the reaction RhH(CO)4* → Rh(CO)4* + H* on Rh(111)
functional: rev-vdW-DF2
remark: this method missed its lab check; a bond is so stretched that an adsorbate may be little more than its pieces; it probably has a faster way to split
activation barrier from the adsorbed reactant: 0.04 eV

bare bixbyite In2O3(111), recoil ejection of In from the surface, In bound to the surface by 5 In-O bonds and 0.87 Å lower than the top atom of the slab, kicked 25° off the outward normal along a random unobstructed azimuth, 1.78 nm² lateral cell, 0 K
functional: RPBE on r2SCAN geometries
remark: not checked against measurements
frozen-atom removal energy (to take neutral In far away with every atom frozen): 10.14 eV

amorphous InGaZnO4, In atom (bonded to 5 O; 3.83 Å from the defect) at an O vacancy holding two H (charge 0; as one H on metal and a hydroxyl; the missing O was bonded to 3 In; nearest metals In at 2.0 Å, In at 2.2 Å, In at 2.3 Å, Zn at 3.0 Å and In at 3.2 Å)
functional: r²SCAN
remark: not checked against measurements; a learned potential made the glass; includes a lasting rearrangement of the glass; with the core hole its sign may differ
initial-state In 1s binding-energy shift (relative to its element's mean in the defect-free film): 0.32 eV
initial-state In 1s binding-energy shift (relative to the same atom without the defect): 0.26 eV

non-crystalline In-Zn oxide of metal composition In:Zn = 2:1, O atom (bonded to 3 In and 1 Zn at 1.95 to 2.26 Å), quenched structure 6, no defects
functional: LAK on r2SCAN geometries
remark: such values missed their lab check; a learned potential made the glass
quadrupole coupling C_Q of ¹⁷O: 2.14 MHz

Si(110) covered with hydrogen except at the reacting site, band of the bend of SiH bonded to Ge and two Si (2 modes per cell) at the reacting site after the step GeH3* → GeH* + H2(g) (at two bonded surface atoms (Ge-GeH3 and Ge-H)), 1.3 nm² surface cell
functional: rev-vdW-DF2
remark: not checked against measurements; the product may have lower forms
infrared intensity (per cell, field normal to the surface): 0.9 km/mol

non-crystalline In-Zn oxide of metal composition In:Zn = 1:5, Zn atom (with a share of the trapped electrons; neighbours O at 2.01, 2.01 and 2.04 Å; nearest metal Zn at 2.60 Å; 1.99 Å from the defect) at an O vacancy (charge 0; the missing O was bonded to 1 In and 3 Zn; nearest metals Zn at 1.7 Å, Zn at 1.9 Å, Zn at 2.0 Å, In at 2.6 Å and Zn at 3.1 Å)
functional: r2SCAN ΔSCF
remark: not checked against measurements; a learned potential made the glass; it may ionize in a larger cell
core-level Zn 2p binding-energy shift (relative to its element's mean in the defect-free film): -0.46 eV

monoclinic ZrO2 in P21/c, Nb on Zr's site next to a vacancy of O, charge 0, spin 1/2, on the O site with 4 Zr at a mean 2.21 Å, about C1 symmetry, nucleus: O with 1 Nb at 2.04 Å and 2 Zr at 2.07 to 2.14 Å, 2.04 Å from the atom with the most spin
functional: r2SCAN on HSE06 geometries
net spin on the atom (in its Voronoi cell): 0.046 electrons

non-crystalline In-Zn oxide of metal composition In:Zn = 1:1, In atom (with a share of the trapped electrons; neighbours O at 2.15, 2.26, 2.28 and 2.31 Å; nearest metal Zn at 2.63 Å; 3.48 Å from the defect) at interstitial H (charge -1; as a hydroxyl; nearest metals Zn at 2.5 Å, Zn at 2.5 Å, In at 2.6 Å, In at 2.9 Å and In at 3.1 Å)
functional: LAK ΔSCF on r2SCAN geometries
remark: not checked against measurements; a learned potential made the glass; it may ionize in a larger cell; metals trap two of the electrons, and in HSE06 such forms are almost never as stable as charge +1; includes a lasting rearrangement of the glass; without the cell's charged background, about 0.2 eV higher per unit of positive charge
core-level In 3d binding-energy shift (relative to its element's mean in the defect-free film): -0.25 eV

gas-phase oxidative addition Ir(EtCp) + GeH4 → IrH(EtCp)(GeH3)
functional: ωB97X-D3(BJ)
Hirshfeld charge on the Ir in the product: 0.08 e

CuInP2S6-type monolayer of AgBiP2Se6 at the transition state of uniform reversal with its dipole opposite to the polar form's, dipole aligned upward, vertical external field D/ε0, field positive when up, atoms frozen
functional: r2SCAN+rVV10
remark: not checked against measurements
energy relative to its polar form at 2 V/nm: 4.99 meV per 10-atom cell

sinoite (Si$_2$N$_2$O), Fe$_\text{Si}$ defect, overall spin moment 5 μB when the defect charge is -1, 4 μB when it is -2
functional: DD-r2SCAN
remark: such values missed their lab check
emission width at 0 K (electron capture at charge -1): 0.56 eV
emission width at 0 K (hole capture at charge -2): 0.58 eV

protonolysis reaction Al(C$_2$H$_5$)$_2$F(g) + HF(g) → Al(C$_2$H$_5$)F$_2$(g) + C$_2$H$_6$(g)
functional: transition-state theory with Eckart tunneling on CCSD(T)//ωB97X-D3(BJ)
remark: the same calculation in ωB97M-V missed its lab check on rates; overstated, as the saddle lies below the reactants
log10 of the rate constant in cm³ molecule⁻¹ s⁻¹ (100 °C, high-pressure limit): -11.2
log10 of the rate constant in cm³ molecule⁻¹ s⁻¹ (200 °C, high-pressure limit): -11.7
log10 of the rate constant in cm³ molecule⁻¹ s⁻¹ (300 °C, high-pressure limit): -11.9
log10 of the rate constant in cm³ molecule⁻¹ s⁻¹ (400 °C, high-pressure limit): -12.1

Si–Ge oxidation by HO$_2$⁻(aq) in SiGe modeled as the Si(GeH$_3$)(OH)F-GeH$_3$ cluster, extra explicit H2O: 3, etchant: 1 mol/L, reaction type: multistep oxidation
functional: LC-ωPBE-D3(BJ)/SMD//B3LYP-D4
remark: this method missed its lab check; the change with temperature is unreliable; ωB97M-V's barriers for Ge and SiGe are far above those from measured etch rates
log10 of the Eyring rate per bond in s⁻¹ (80 °C, 1 mol/L of etchant): 2.5

OsAl in Pm$\bar{3}$m, helium trapped by the osmium vacancy, He neighbors: 8 Al + 6 Os, incl. vacancy formation energy, μ(He) from He(g), μ(Os) from elemental Os
functional: r²SCAN
remark: not checked against measurements
solution energy (without zero-point energy): 3.11 eV
solution energy (with zero-point energy): 3.19 eV

CuAu-type InGaAs$_2$, As$_\text{Ga}$ defect, overall spin moment 0 μB when the defect charge is +2, 1 μB when it is +1
functional: HSE
remark: such barriers missed their lab check, and real ones can be far lower
classical capture barrier from the configuration-coordinate curves (electron capture at charge +2): 0.05 eV
Marcus capture barrier (electron capture at charge +2): 0.05 eV
classical capture barrier from the configuration-coordinate curves (hole capture at charge +1): 0.02 eV
Marcus capture barrier (hole capture at charge +1): 0.02 eV

Co_5/m-HfO$_2$($\bar{1}$11) with 2.3 terminal OH/nm² and 2.3 bridging OH/nm², minimum-energy configuration found, non-reacted with the surface
functional: r2SCAN+rVV10
remark: this method missed its lab check
binding energy per atom against isolated adatoms (positive if bound): 0.97 eV
energy to detach one atom as an isolated adatom: 1.31 eV
binding energy per atom against free atoms (positive if bound): 3.07 eV

a parallel bilayer of MoSi2N4 sliding from AbBcBbA BcCaCcB to AbBcBbA CaAbAaC stacking, at -2% biaxial strain, sites lettered from the bottom, anions in capitals
functional: r2SCAN+rVV10
remark: not checked against measurements
lattice constant (fixed at the lone layer's with this strain): 2.833 Å
change in the electrostatic potential step (vacuum above minus below): -206.0 mV
switchable 2D polarization (half the magnitude of the change in the vertical dipole per area): 0.912 pC/m
interlayer binding energy: 26.71 meV/Å²
sliding barrier: 10.73 meV per unit cell
sliding barrier per area: 1.544 meV/Å²

a shorted capacitor of polar (Pca21) HfO2 (001) between W(110) electrodes, 8 cation planes thick, bcc W strained to fit the film, abrupt single-domain model, polarization counted from cubic fluorite, with 1/2 N added for each outermost cation at its top interface, polarized away from the top interface
functional: HSE06 band edges on the r2SCAN+rVV10 line-up
remark: this method missed its lab check
electron barrier (interface that the polarization points away from): 2.39 eV
electron barrier (interface that the polarization points toward): 2.79 eV
hole barrier (interface that the polarization points away from): 3.76 eV
hole barrier (interface that the polarization points toward): 3.37 eV

α-cristobalite SiO$_2$(101) with a single-silanol density of 4.9 nm⁻², band of the Hf-N stretch of NH2 bonded to Hf and N (one mode per cell) at the reacting site after the step O-HfCl3* + N2H4 → O-HfCl2(NHNH2)* + HCl (earlier: HfCl4 binds at O-H and loses Cl as HCl), 1.6 nm² surface cell
functional: r2SCAN+rVV10
remark: the product may have lower forms; less sure, as it couples to atoms that were held
share of the named motion in the band: 54 %

single Re adatom on the Ta(110) surface
functional: r2SCAN+rVV10
remark: this method missed its lab check on barriers
hopping diffusion barrier in the easiest direction: 0.888 eV

non-crystalline Ga-Zn oxide of metal composition Ga:Zn = 1:1, O atom (bonded to 2 Ga and 1 Zn; 3.78 Å from the defect) at interstitial H (charge +1; as a hydroxyl; nearest metals Zn at 2.3 Å, Zn at 2.4 Å, Zn at 2.4 Å, Zn at 2.6 Å and Ga at 3.6 Å)
functional: r²SCAN
remark: not checked against measurements; a learned potential made the glass; without the cell's charged background, about 0.2 eV higher per unit of positive charge; with the core hole its sign may differ
initial-state O 1s binding-energy shift (relative to its element's mean in the defect-free film): -0.50 eV
initial-state O 1s binding-energy shift (relative to the same atom without the defect): -0.03 eV

cleavage of the Al–N bond by aqueous F⁻ in the AlF$_2$(H$_2$O)-NHAl(OH)$_2$(H$_2$O) cluster model of AlN, 3 added explicit waters, c(etchant) = 1 mol/L, via initial addition of the new group to the metal
functional: ωB97M-V/C-PCM//B3LYP-D4
remark: this method missed its lab check; includes the metal's uptake of water; the metal may hold too few waters; forms with a further bridge, which can be much lower, were left out
Gibbs energy of the reactant complex relative to the separated reactants (25 °C): -35.9 kJ/mol
Gibbs energy of the first transition state relative to the separated reactants (Al-F forms and 2 H transfers, 25 °C): 2.4 kJ/mol
Gibbs energy of the intermediate relative to the separated reactants (with the bond whole and a new group other than water on the metal, 25 °C): -56.6 kJ/mol
Gibbs energy of the second transition state relative to the separated reactants (Al-N breaks, 25 °C): -9.0 kJ/mol
Gibbs energy of the product complex relative to the separated reactants (25 °C): -90.1 kJ/mol

amorphous organosilica (SiCOH) with a quarter of its siloxane linkages replaced by Si-CH$_2$-Si (represented by Si$_{32}$C$_{16}$O$_{48}$H$_{32}$), reaction Si-O + CH3OH → Si-OCH3 + H-O of one molecule with one Si-O bond, a single 1.64 Å bond, picked for its low TS energy, between the attacked Si (bound to 3 O, 1 C) and the leaving O (bound to 2 Si, bond angle 131°)
functional: transition-state theory on r2SCAN+rVV10
remark: not checked against measurements; the glass is a bond-switching model; the highest of 2 saddles; rough, as the saddle's unstable mode wasn't resolved; no tunnelling or back reaction
log10 of the prefactor in s⁻¹ (including the zero-point term, 900 °C): 11.3

a-In–Ga–Zn–O with cation ratio In:Ga:Zn = 1:2:1, O atom (bonded to 1 In and 2 Ga; to 1 In, 2 Ga and 1 Zn without the defect; 2.66 Å from the defect) at an O vacancy holding one H (charge +1; as H on metal; the missing O was bonded to 2 In, 1 Ga and 1 Zn; nearest metals Zn at 2.0 Å, In at 2.2 Å, In at 2.3 Å, Ga at 2.5 Å and In at 3.3 Å)
functional: LAK on r2SCAN geometries
remark: such values missed their lab check; a learned potential made the glass
quadrupole coupling C_Q of ¹⁷O: 3.82 MHz

AlN (wurtzite), Mg content 16.7% and Zr content 16.7% of cation sites, (0001) thin film, in-plane biaxial strain -2%, one Al$_{32}$Mg$_8$Zr$_8$N$_{48}$ quasirandom supercell, homogeneous ferroelectric switching along the path through the planar h-BN-like configuration
functional: DFT-LDA
remark: not checked against measurements
switching barrier: 362.2 meV per formula unit
energy of the reversed state relative to the start, with the dopants left in place: -5.8 meV per formula unit
spontaneous polarization (half the charge switched along c): 127.5 μC/cm²

hydrogen loss from adsorbed SiH$_2$CH$_3$ (SiH$_2$CH$_3$* → SiHCH$_3$* + H*) on the Mo/Si-terminated (110) slab of tetragonal MoSi$_2$
functional: optB88-vdW//rev-vdW-DF2
remark: not checked against measurements
reaction energy (each species adsorbed separately): -0.24 eV

OsSi in Pm$\bar{3}$m, unsupported (100) film with a thickness of 0.73 nm, made, 5-layer slab, Si-terminated on both sides
functional: PBEsol on rescaled r2SCAN geometries
remark: not checked against measurements
excess energy over the bulk crystal (0 K, surplus atoms referred to diamond Si): 0.474 eV/atom
excess energy per nominal surface area (0 K, surplus atoms referred to diamond Si): 2.20 J/m²

ZrC in Fm-3m, Ni migration by the vacancy mechanism, on Zr's site, paired with a vacancy of Zr
functional: RPBE on r2SCAN geometries
remark: not checked against measurements
solute-vacancy binding energy (positive if they attract): 2.73 eV

amorphous In-Ga oxide (In:Ga = 3:1), In atom (bonded to 6 O; 3.98 Å from the defect) at interstitial H (charge -1; as H on metal; nearest metals Ga at 1.6 Å, Ga at 2.9 Å, In at 2.9 Å, In at 3.0 Å and Ga at 3.2 Å)
functional: HSE06 on r2SCAN geometries
remark: such values missed their lab check, which had only other elements; a learned potential made the glass; usually not the lowest form at this charge
quadrupole coupling C_Q of ¹¹⁵In: -184 MHz

amorphous W$_4$N with one W atom replaced by Ge, averaged over sites
functional: RPBE on r2SCAN geometries
remark: not checked against measurements; a learned potential made the glass; sites were chosen for an easy hop of the host's atom
binding energy to a neighbouring W vacancy (positive if they attract): 0.28 eV
barrier to hop into a neighbouring W vacancy: 0.38 eV
activation energy of the vacancy hop relative to W's own (barrier difference less binding): -0.71 eV

anatase TiO$_2$(001) hydroxylated to 4.7 terminal OH groups/nm², O atom (in CH3O3S; bonded to S, and to Ti of the surface; one of 2 alike) of the adsorbed product of the step OH* + MeSO3H → O3SMe* + H2O, at a coverage of 0.78/nm²
functional: r2SCAN+rVV10
remark: the real surface's full reconstruction is left out; the product may have lower forms
bond length O-S: 1.50 Å
bond length O-Ti (to the surface): 2.02 Å
height above the adsorbate-free surface's top heavy atom: 0.4 Å

TiTaN$_2$ in I4$_1$/amd, vacancy-mediated Fe diffusion, ordered compound, not a random alloy, X_N–V_N pair (X = migrating atom)
functional: PBEsol on r2SCAN geometries
remark: the same calculation in r2SCAN missed its lab check
activation energy of diffusion at a fixed vacancy concentration: 1.64 eV